Simulation summary

Formula  Space group  Functional  Remark  Result
Hf2TiSe4Te2  C2/m  rVV10  -  lowest optical phonon at the zone centre (negative if imaginary) 47.44 cm⁻¹
barium strontium indium oxide BaSrIn4O8  Pm, #6  r2SCAN  -  mean distance from Ba to its 7 nearest neighbours 2.745 Å; mean distance from Sr to its 7 nearest neighbours 2.710 Å
CdAl2O4  P-42m  LDA  -  calculated band gap 2.46 eV
potassium dichloroiodate  R-3m, #166  r2SCAN  -  mean electron effective mass 1.11 m_e
potassium niobium ruthenium oxide K2NbRuO6  Fm-3m, #225  r2SCAN  -  electron-phonon coupling constant λ 0.214; electrons' mean free path at 300 K 6.989 nm
rubidium potassium thallium chloride Rb2KTlCl4  P2/m, #10  PBEsol  without LO-TO splitting  highest zone-center phonon frequency 151 cm-1
Sc2MgSi2  P4/mbm  PBEsol  doubtful  density of states within about 0.2 eV of the Fermi level 0.384 states/eV per atom
intermetallic Ag2CuMg  Pmm2, #25  LDA  -  volume 15.2 Å³/atom
intermetallic Ti3Mo3AgCu  R3, #146  PBEsol  -  density of states within about 0.2 eV of the Fermi level 1.067 states/eV per atom; shear modulus (Hill average) 69.44 GPa; Young's modulus (Hill average) 184.9 GPa; elastic constant C11 279.6 GPa; elastic constant C12 146.7 GPa; elastic constant C13 135.7 GPa
Mg4Cu4As3P  I4mm, #107  HSE06  -  formation energy -0.49 eV/atom
HfNbSi4C6  Cm, #8  PET-MAD-S 1.6 (machine-learned potential)  -  volume 11.7 Å³/atom
HgAl4As4S  R3m  r2SCAN  -  formation energy -0.59 eV/atom